Simulation summary

OH-terminated α-cristobalite SiO2(101), 4.9 single SiOH/nm², reaction O-Sn(NMe2)3* + OH → O-Sn(NMe2)2(NMeCH2)* + H2O (hydrogen abstraction by a radical; following O-H* + Sn(NMe2)4 → O-Sn(NMe2)3* + HNMe2; the grafted Sn is bonded to one O of the surface), 1.63 nm² surface cell by r2SCAN+rVV10 (remark: not checked against measurements; depends on whether the radical takes a hydrogen bond; the surface has already gained unpaired spins) => Ea (relative to the adsorbed state) 0.70 eV, maximum uphill energy along the full pathway through desorption, from any state to any later one 0.97 eV
Si(100)-(2×1) passivated with one H per dimer atom (two per dimer), etch step (*Si)2(*SiH)SiH + HF(g) + HF(g) → (*Si)2(*SiH)SiF + HF(g) + H2(g) (HF replacing H, with a second HF as the proton's relay), 1.18 nm² surface cell by rev-vdW-DF2//r2SCAN+rVV10 (remark: r2SCAN+rVV10 missed its lab check on barriers) => activation energy Ea, referenced to the adsorbed state 1.05 eV, transition state energy with respect to the separated reactants 0.57 eV, energy barrier of the back reaction from the adsorbed products 1.94 eV